DFT results

According to r2SCAN+rVV10, single Hf adatom on a free-standing pristine 1T-TiS₂ monolayer (TS for passing through the sheet) has a d⊥ from the sheet mid-plane of 0.70 angstrom, an atoms-in-molecules (AIM) charge on Hf of 1.97 e, a shortest hafnium–sulfur distance of 2.39 angstrom, a shortest hafnium–titanium distance of 2.61 angstrom and a structural deformation energy of the sheet of 5.79 eV.

At the one-shot HSE06 on r2SCAN+rVV10 orbitals and geometries level, a substrate-free ZrO₂ film 7 cation layers thick, cut parallel to the (101) plane of the monoclinic P21/c crystal (uncovered surfaces) (remark: this method missed its lab check; the k-mesh can miss a band edge) shows an ionization energy from the bulk VBM averaged over both surfaces of 6.96 eV.

At the PBEsol + Boltzmann transport with a constant mean free path level, SrAu2In2 [Pnma] (r2SCAN structure, axes b < a < c) (remark: the same calculation in r2SCAN missed its lab check) shows a 295 K Hall concentration (unsigned, from the mean Hall coefficient) of 4.28 ×10²² cm⁻³ and a Hall mobility per nanometre of carrier mean free path (T = 295 K) of 0.729 cm2/V·s.

At the RPBE level, H at the coincidence-site interface formed by Cu(111) and wurtzite-type AlN(0001) with Al termination (0.72 nm² of interface per solute atom, surface cell ratio 13:9, relative rotation 13.9°, residual AlN strain -2.2% / -2.2%) (remark: the same calculation in r2SCAN missed its lab check; an idealized interface, with no sites tried inside the AlN; the conductor would break within itself first) shows a change in ideal work of separation per segregant atom, Rice-Wang thermodynamic model, segregant on the Cu fracture surface (negative if embrittling) of -0.35 eV.

According to harmonic transition-state theory on r2SCAN+rVV10//rev-vdW-DF2, the reaction Al(N(CH3)2)2(Cp)* → Al(N(CH3)2)(Cp)* + N(CH3)2* on Al/Sc-terminated Al3Sc(111) (remark: the same calculation in rev-vdW-DF2 missed its lab check on barriers) has a base-10 logarithm of the forward reaction rate constant in s⁻¹ at 200 °C of 7.0, a base-10 logarithm of the forward reaction rate constant in s⁻¹ at 300 °C of 8.2, a base-10 logarithm of the forward reaction rate constant in s⁻¹ at 400 °C of 8.9, a log10(k_rev/s⁻¹) at 300 °C, per site at unit coverages of 5.3 and a log10 of the probability of reaction per surface impingement from the gas at 300 °C of 0.0.

According to RPBE on rescaled rev-vdW-DF2 geometries, phosphorus replacing one host atom in the outermost plane of the copper (111) surface (remark: the same calculation in rev-vdW-DF2 missed its lab check on pure metals) has a ΔE_sub (P from PH₃(g) − 3/2 H₂(g), Cu to Cu(s)) of -0.45 eV and a segregation energy relative to the equivalent site 4.1 Å below the surface (negative if this site is favored) of -0.78 eV.

According to transition-state theory on optB88-vdW//r2SCAN+rVV10, the reaction [C2H3O2]* + MoCp2H2 → H* + [C2H3O2]MoH(C5H5)2* (MoCp2H2 = bis(cyclopentadienyl)dihydridomolybdenum) at a full inhibitor layer of acetic acid (bound by AcOH + OH* → C2H3O2* + H2O; 5.4 per nm²) on a-Al₂O₃ with a surface OH coverage of 7.2 per nm² (in-plane cell area 1.11 nm², pressure of the gas 10 Pa) (remark: not checked against measurements; a higher saddle may lie on the way; an unconfirmed saddle; one patch of a glass that a learned potential made; other bonds change too; the product can fall back, so it assumes a further step that takes 1 s; the reference layer relaxed to a lower form; the slab has a lower form; with estimated vibrations) has a log10 of the site-normalized net reaction rate in s⁻¹ at 150 °C, with competing channels neglected of -30.6, a log10 of the site-normalized net reaction rate in s⁻¹ at 250 °C, with competing channels neglected of -25.0 and a log10 of the site-normalized net reaction rate in s⁻¹ at 350 °C, with competing channels neglected of -22.6.

At the r2SCAN+rVV10 level, the etch step *HfCl2 + HCl(g) → *HfCl2-Cl + H (on 1 O) (HCl splitting its H-Cl bond) on chlorinated monoclinic HfO₂(1̄11) bearing 2.3 terminal Cl nm⁻² and 6.9 bridging Cl nm⁻² (at a site where one Hf atom starts bonded to O at 1.98, O at 2.03, O at 2.06, O at 2.17, O at 2.31, Cl at 2.42, Cl at 2.73 Å, 1.31 nm² cell) (remark: includes the strain of a crowded layer) shows a hafnium-chlorine distance in the transition-state geometry, for the bond that forms of 2.70 angstrom, an interatomic Cl-H distance in the activated complex (bond cleaved by the reaction) of 1.55 angstrom and a lower bound on the imaginary-mode wavenumber of the transition state of 842 1/cm.

According to CCSD(T)//ωB97X-D3(BJ), the gas-phase dissociative ionization e⁻ + TaH4 → TaH3 + H⁺ + 2 e⁻ (remark: not checked against measurements) has a thermochemical reaction threshold ΔE(0 K) of 16.61 eV.

At the DFT-r2SCAN level, a Zn atom (bonded to 4 O; 3.46 Å from the defect) at an O vacancy holding two H (charge +2; as one H on metal and a hydroxyl; the missing O was bonded to 2 In and 2 Zn; nearest metals Zn at 1.8 Å, Zn at 2.3 Å, In at 2.5 Å, In at 2.6 Å and Zn at 2.8 Å) in non-crystalline In-Zn oxide of metal composition In:Zn = 1:3 (remark: such values missed their lab check; a learned potential made the glass) shows a C_Q(⁶⁷Zn) of 18.5 MHz and a quadrupolar asymmetry parameter ηQ of 0.29.

At the DFT-HSE06 level, F on O's site in amorphous In-Ga-Zn oxide (In:Ga:Zn = 2:3:1) (at an O site originally bonded to Ga at 1.86 Å, Zn at 2.05 Å, In at 2.10 Å, In at 2.30 Å) (remark: a learned potential made the glass; not checked against measurements; one site in one model) shows a (−/+) transition level below the conduction band of -1.13 eV.

According to harmonic transition-state theory on RPBE//rev-vdW-DF2, the reaction Al(CH3CH(CH2)CH3)2(CH3)* → Al(CH3CH(CH2)CH3)2* + CH3* on Al-terminated γ-TiAl(110) has a log10(k_rev/s⁻¹) at 300 °C, per site at unit coverages of 8.2 and a log10 of the probability of reaction per surface impingement from the gas at 300 °C of -9.9.